Calculations on interstitial Ta in amorphous Ti37Al27C36 (largest interstitial voids as initial sites, relaxed, arithmetic mean over sites) with DFT (r2SCAN) (remark: this method missed its lab check; a learned potential made the glass; single hops understate the barrier to diffusion) yield a lowest hopping barrier (single jump) of 1.73 eV and a solution energy at the saddle point of the lowest-barrier hop, relative to bulk Ta of 1.72 eV.
With r2SCAN + T-matrix and Boltzmann transport, we obtain for a Mg interstitial defect in alpha-gallium(III) nitride (charge state +2, free-carrier scattering neglected, directionally averaged) (remark: this method missed its lab check on dopants that give free carriers; the defect's scattering is probably a little low) a phonon thermal conductivity at room temperature and a defect density of 1 × 10¹⁷ cm⁻³ of 240 W m⁻¹ K⁻¹, a phonon heat conductivity for 1 × 10¹⁸ defects per cubic centimetre at room temperature of 235 W m⁻¹ K⁻¹, a 300 K lattice thermal conductivity at a defect density of 1E19 cm-3 of 202 W m⁻¹ K⁻¹, a lattice contribution to the thermal conductivity at room temperature with 1 × 10²⁰ defects per cm³ of 122 W m⁻¹ K⁻¹ and a lattice thermal conductivity κ_L (300 K, 1e21 defects/cm³) of 55.8 W m⁻¹ K⁻¹.
With DD-PBE0 on HSE06 geometries, we obtain for an Y interstitial defect in silicon-I (charge +2, spin 1/2, about C3v symmetry, nucleus: Si with 4 Si at 2.31 to 2.35 Å, 4.86 Å from the atom with the most spin) (remark: the isotropic part lacks core polarization) an A_iso(²⁹Si) of -14.4 MHz and an anisotropic ²⁹Si hyperfine constant b (A∥ = a + 2b) of 0.02 MHz.
With LAK on r2SCAN geometries, we obtain for a Zn atom (bonded to 4 O; 3.71 Å from the defect) at interstitial H (charge -1; as H on metal; nearest metals Zn at 1.6 Å, Ga at 2.6 Å, Ga at 2.7 Å, Ga at 3.1 Å and Ga at 3.1 Å) in In-Ga-Zn oxide (amorphous, 2:3:1 metal atomic ratio) (remark: such values missed their lab check; a learned potential made the glass; usually not the lowest form at this charge) a ⁶⁷Zn quadrupolar coupling constant C_Q of 23.7 MHz.
Calculations on an O vacancy in amorphous In-Ga-Zn oxide (In:Ga:Zn = 1:2:1) (171-atom sample no. 1) with HSE06 (relaxed in HSE06) + transition-state theory with r2SCAN prefactors (remark: a learned potential made the glass; not checked against measurements) yield an Arrhenius activation energy of the defect diffusivity (q = +2, 100–400 °C) of 1.59 eV and a log10 D_0 (cm²/s), q = +2, 100–400 °C of -0.3.
With r2SCAN+rVV10, we obtain for an inhibitor layer of butanethiol (bound by BuSH → C4H9S* + ½ H2) on bare platinum(111) (1.67 nm² surface unit cell) (remark: this method missed its lab check on layers' densities and losses) a saturation coverage, until sites run out or further molecules gain over 1.7 eV less than the first of 5.4 molecules per nm².
With HSE06-D3(BJ) on r2SCAN+rVV10 geometries, we obtain for a PtS2/α-In2Se3 heterostructure (monolayer on polar monolayer) (2×2 on √3×√3 R30°, polar layer lattice-matched by strain and polarized toward PtS2, contact on its tetrahedral side) (remark: not checked against measurements) an electrostatic potential offset of the upper vacuum from the lower vacuum of 1.330 V.
With DFT (r2SCAN), we obtain for decohesion at a (111) layer of rhenium atoms substituting for aluminum in aluminum (Fm-3m, #225) (Re at the cleaved surface after relaxation, Re areal density 3.63 nm⁻², i.e. 1 per 4 in-plane primitive cells, uncharged cell, interlayer spacing 2.30 Å at the cut) a Bader charge on Re of -3.10 e, a shortest Re-Al interatomic distance of 2.584 Å and a signed perpendicular distance Δz of Re above the outermost atom of the host of -0.28 Å.
Calculations on pristine Si-terminated (110) surface of CrB-type YSi (termination with the outermost layer 0.60 Å above the (Si) layer beneath it, primitive surface unit cell) with LAK + Boltzmann transport (remark: the same calculation in r2SCAN missed its lab check on pure metals) yield a diffusivity of surface scattering, 1 - p (0 if perfectly specular) of 0.585, a (ρ_film − ρ_0)·t/2 for a thick film with two identical surfaces, averaged over current directions of 17.51 μΩ cm nm, a Δρ·d per surface, thick-film limit, I ∥ [001] of 1.44 μΩ cm nm, a Δρ·d per surface, thick-film limit, I ∥ [1-10] of 33.63 μΩ cm nm, a fraction of drift momentum lost in electron scattering, 1 - p, before relaxation (0 if specular) of 0.582 and a fully diffuse value of one surface's contribution to (ρ − ρ_0)d in a thick film of 29.96 μΩ cm nm.
With rev-vdW-DF2, we obtain for solid Rh(cod)(C5H5) (molecular crystal, space group P21/c, 4 formula units per primitive cell, hypothetical packing copied from the Co analogue) (remark: this method missed its lab check on differences between like compounds) a ZPE correction to the sublimation energy of -2.6 kJ mol⁻¹.
Calculations on the recoil ejection of Hf from the surface of rearranged form of bare monoclinic HfO2(001) (T = 0 K, cell area A = 1.06 nm², outward recoil ⊥ surface, Hf bound to 5 substrate O atoms, height −0.92 Å relative to the topmost atom) with HSE06 on r2SCAN geometries (remark: not checked against measurements) yield an E_removal (neutral Hf to infinite separation, unrelaxed) of 23.26 eV.
Calculations on a Zn atom occupying a Si lattice site in molybdenum disilicide (I4/mmm, #139) with DFT (r2SCAN) yield a Bader charge on Zn of 0.11 e, a μ(Zn) of 0.0 μB, a relaxation volume ΔV_rel of 1.9 Å3, a shortest Zn-Si interatomic distance of 2.55 Å and a shortest Zn-Mo interatomic distance of 2.66 Å.
With transition-state theory on CCSD(T)//PBE0-D3(BJ), we obtain for the gas-phase reaction Rh(allyl)3 + H2 → Rh(allyl)2H + propene (remark: not checked against measurements; oxidative addition wasn't searched) a log10(k_obs/s⁻¹) under pseudo-first-order conditions, 100 Pa co-reactant, 200 °C of -7.5, a log10(k_obs/s⁻¹) under pseudo-first-order conditions, 100 Pa co-reactant, 300 °C of -5.5 and a log10(k_obs/s⁻¹) under pseudo-first-order conditions, 100 Pa co-reactant, 400 °C of -4.1.
Calculations on the gas-phase ion-pair formation e⁻ + TaEtCl2 → TaCl2⁻ + C2H5⁺ + e⁻ with PBE0-D3(BJ)//ωB97X-D3(BJ) (remark: not checked against measurements; a ground state's spin is unsure) yield a thermochemical threshold at 0 K of 9.64 eV.
Calculations on a Zn atom (bonded to 3 O and 1 H; to 4 O without the defect; 1.86 Å from the defect) at an O vacancy holding two H (charge 0; as two H on metals; the missing O was bonded to 1 In and 3 Zn; nearest metals Zn at 1.9 Å, In at 2.0 Å, Zn at 2.1 Å, Zn at 2.9 Å and Zn at 3.1 Å) in low-density non-crystalline InGaZnO4 (mass density 4.75 g/cm³) with LAK on r2SCAN geometries (remark: such values missed their lab check; a learned potential made the glass) yield a ⁶⁷Zn quadrupolar coupling constant C_Q of 28.7 MHz.
With scalar-relativistic LDA, we obtain for an isolated pair of neutral Be and Ge atoms (lowest electronic state found, head-on collision, by centre-of-mass energy) (remark: not checked against measurements) a minimum internuclear distance at a collision energy of 1 eV of 1.563 Å, a minimum internuclear distance at a collision energy of 3 eV of 1.461 Å, a minimum internuclear distance at a collision energy of 10 eV of 1.239 Å, a minimum internuclear distance at a collision energy of 30 eV of 0.962 Å, a minimum internuclear distance at a collision energy of 100 eV of 0.694 Å and a minimum internuclear distance at a collision energy of 300 eV of 0.4966 Å.